Calculations on Ba2RhVO6 (Fm-3m, #225) with DFT-r2SCAN yield a cell volume per atom of 12.4 Å³/atom.